DFT results

Formula	System	Method	Remark	Bulk-based ionization potential (IP) of the positive polar face [eV]	IP (bulk VBM, P⁻ surface) [eV]
a free-standing (011) film of 5 cation layers cut from polar orthorhombic (Pmn21) HfO2	indexed on a 3.4 × 5.1 × 3.8 Å cell, with 2 × (O replaced by NH) on each face per 43 Å² cell	one-shot HSE06 on r2SCAN+rVV10 orbitals and geometries	this method missed its lab check; it may have no barrier to the lower form; sensitive to the arrangement of H; only metastable; the k-mesh can miss a band edge	6.45	8.62